Crystal; Symmetry; System; Method; Result
InGaAs2; -; recoiling In atom, CuAu-ordered zinc blende structure, bonded to 4 As, 144-atom cell at 0 K, kicked about 3° off [111], 2° from pointing at a bonded neighbour, on a line that passes 0.1 Å from the As atom 2.6 Å ahead, one trajectory after a recoil of 10.9 eV; r²SCAN molecular dynamics; "time of the highest potential energy 242.1 fs; distance of the struck atom from its site (at the highest potential energy) 1.66 Å; closest As-As approach in the cell 2.29 Å; closest As-Ga approach in the cell 2.33 Å; closest As-In approach in the cell 1.92 Å; closest Ga-Ga approach in the cell 3.63 Å"
GaN; P63mc, No. 186; Ga recoil, WZ, PKA coordinated by 4 N, 192 atoms, 0 K, [-0.73 1 -0.27 -0.28] recoil, 43° to a PKA→bonded neighbor vector, impact parameter b = 1.0 Å for N 3.6 Å downrange, single run, E_PKA = 61.6 eV; r²SCAN molecular dynamics; "time of the highest potential energy 128.7 fs; distance of the struck atom from its site (at the highest potential energy) 4.23 Å; closest Ga-Ga approach in the cell 1.65 Å; closest Ga-N approach in the cell 1.35 Å; closest N-N approach in the cell 1.23 Å"